Computed values

InGaZnO4 (amorphous, low density, 4.75 g/cm³), O vacancy holding one H (charge 0; with one electron trapped on metals) | r2SCAN (remark: not checked against measurements; a learned potential made the glass; such forms are almost never the stable ones; some sites may ionize in a larger cell) | mean overall electron spin resonance rms line width due to In, Ga and H hyperfine structure across 12 sites 484.8 mT | minimum standard deviation of the full EPR spectrum due to In, Ga and H hyperfine coupling among 12 sites 72.5 mT | SD of the complete ESR hyperfine pattern from In, Ga and H (maximum of 12 sites) 802.8 mT | 1σ variation in the total rms hyperfine broadening of the ESR spectrum by In, Ga and H nuclei over 12 sites 258.6 mT